DFT results

Within DFT (r2SCAN), Ho(SO₄)(OH) [P2₁/c, #14] is found to have an O 2p orbital occupancy per atom of 4.9 and a DOS-weighted average of E − E_VBM over occupied O 2p states of -2.75 eV.
BaEuH₂Br₂ [P4mm, #99] was studied in DFT (r2SCAN), where its net magnetization equals 0.00 μB/atom.
Y3In3TiS8 [R-3m] was studied in r²SCAN+rVV10, where its solar absorptance at zero transmittance equals 71 %, its light transmittance τv of a 10 nm layer equals 69 %, its energy width ΔE of the hyperbolic window equals 0.00 eV and its mean imaginary part of the interband dielectric function from 800 to 2500 nm equals 4.4.
Cs₂Cu₃PuCl₁₂ [C2/m, #12] was studied in r²SCAN+U+rVV10, where its main component Vzz of the EFG tensor at Cs equals -0.178 ×10²¹ V/m², its asymmetry parameter of the electric field gradient at Cs equals 0.52, its magnitude of the Cs quadrupole coupling constant equals 0.015 MHz and its highest nuclear quadrupole resonance frequency of cesium equals 0.003 MHz.